open-framework elemental silicon (Si24) (Cmcm) | PET-OMat-S (machine-learned potential) | ΔE relative to I-43m 5.48 meV/atom